First-principles data

Crystal & System & Theory & Remark & Result \\
\hline
freestanding (11-20)-oriented α-Al$_2$O$_3$ (corundum structure, R-3c) film 3 cation layers thick & Miller indices referred to a 4.8 × 4.8 × 13.0 Å cell, clean surface & r2SCAN+rVV10 & this method missed its lab check; it may have no barrier to the lower form; only metastable & bulk-referenced out-of-plane strain between cation planes 1 and 2 (labeled from the surface, two-face average) -0.5 % \\
free-standing (112) slab of tetragonal (P42/nmc) HfO$_2$ with 8 cation layers & reference cell for hkl: 3.6 × 3.6 × 5.2 Å, adsorbate loading per face: 1 HF per 36 Å² & r2SCAN+rVV10 & not checked against measurements; it may have no barrier to the lower form; only metastable & bulk-referenced out-of-plane strain between cation planes 1 and 2 (labeled from the surface, two-face average) -8.2 %; bulk-referenced out-of-plane strain between cation planes 2 and 3 (labeled from the surface, two-face average) 3.4 %; bulk-referenced out-of-plane strain between cation planes 3 and 4 (labeled from the surface, two-face average) 0.7 %; bulk-referenced out-of-plane strain between cation planes 4 and 5 (labeled from the surface, two-face average) -0.9 % \\
self-supporting (100)-cut sheet of tetragonal anatase (I41/amd) TiO$_2$ made up of 8 layers of cations & cell: 2×1, cell area: 72 Å², H$_2$O uptake: 10 per face per cell & r2SCAN+rVV10 & not checked against measurements & bulk-referenced out-of-plane strain between cation planes 1 and 2 (labeled from the surface, two-face average) -0.7 %; bulk-referenced out-of-plane strain between cation planes 2 and 3 (labeled from the surface, two-face average) 1.2 %; bulk-referenced out-of-plane strain between cation planes 3 and 4 (labeled from the surface, two-face average) -0.7 %; bulk-referenced out-of-plane strain between cation planes 4 and 5 (labeled from the surface, two-face average) 0.7 % \\
a free-standing (0001) film of 6 cation layers cut from layered hexagonal (P63/mmc) ZnO & indexed on a 3.4 × 3.4 × 4.4 Å cell, bare & r2SCAN+rVV10 & this method missed its lab check & bulk-referenced out-of-plane strain between cation planes 1 and 2 (labeled from the surface, two-face average) -2.2 %; bulk-referenced out-of-plane strain between cation planes 2 and 3 (labeled from the surface, two-face average) 0.4 %; bulk-referenced out-of-plane strain between cation planes 3 and 4 (labeled from the surface, two-face average) -0.2 % \\
isolated slab with 8 metal-atom layers built from bulk ferroelectric Pca21 Hf$_{0.5}$Zr$_{0.5}$O$_2$ in the (110) orientation & c as the polar axis, Hf layers alternating with Zr layers, each surface carrying 3 adsorbed NH$_3$ per 37 Å² & r2SCAN+rVV10 & not checked against measurements & bulk-referenced out-of-plane strain between cation planes 1 and 2 (labeled from the surface, two-face average) -5.7 %; bulk-referenced out-of-plane strain between cation planes 2 and 3 (labeled from the surface, two-face average) 2.0 %; bulk-referenced out-of-plane strain between cation planes 3 and 4 (labeled from the surface, two-face average) -1.3 %; bulk-referenced out-of-plane strain between cation planes 4 and 5 (labeled from the surface, two-face average) 0.8 % \\
a free-standing (010) film of 6 cation layers cut from monoclinic (P21/c) ZrO2 & 1×2 cell, bare & r2SCAN+rVV10 & this method missed its lab check & bulk-referenced out-of-plane strain between cation planes 1 and 2 (labeled from the surface, two-face average) -7.9 %; bulk-referenced out-of-plane strain between cation planes 2 and 3 (labeled from the surface, two-face average) 2.0 %; bulk-referenced out-of-plane strain between cation planes 3 and 4 (labeled from the surface, two-face average) -0.7 % \\
free-standing wurtzite (P6_3mc) AlN(10-10) slab with 6 cation layers & cell: 2×1, cell area: 31 Å², H$_2$O uptake: 3 per face per cell & r2SCAN+rVV10 & not checked against measurements & bulk-referenced out-of-plane strain between cation planes 1 and 2 (labeled from the surface, two-face average) 0.5 %; bulk-referenced out-of-plane strain between cation planes 2 and 3 (labeled from the surface, two-face average) 0.1 %; bulk-referenced out-of-plane strain between cation planes 3 and 4 (labeled from the surface, two-face average) 0.0 % \\
free-standing rs-MgO(100) (bulk space group Fm-3m, thickness of 8 cation layers) & 2×2 cell, with 1 × (O replaced by 2 F) on each face per 35 Å² cell & r2SCAN+rVV10 & not checked against measurements & bulk-referenced out-of-plane strain between cation planes 1 and 2 (labeled from the surface, two-face average) 5.5 %; bulk-referenced out-of-plane strain between cation planes 2 and 3 (labeled from the surface, two-face average) -0.1 %; bulk-referenced out-of-plane strain between cation planes 3 and 4 (labeled from the surface, two-face average) 0.3 %; bulk-referenced out-of-plane strain between cation planes 4 and 5 (labeled from the surface, two-face average) 0.1 % \\
a free-standing (101) film of 6 cation layers cut from rutile (P42/mnm) GeO2 & 2×1 cell, with 2 HCl taken up on each face per 46 Å² cell & r2SCAN+rVV10 & not checked against measurements & bulk-referenced out-of-plane strain between cation planes 1 and 2 (labeled from the surface, two-face average) -0.9 %; bulk-referenced out-of-plane strain between cation planes 2 and 3 (labeled from the surface, two-face average) 0.4 %; bulk-referenced out-of-plane strain between cation planes 3 and 4 (labeled from the surface, two-face average) -0.1 % \\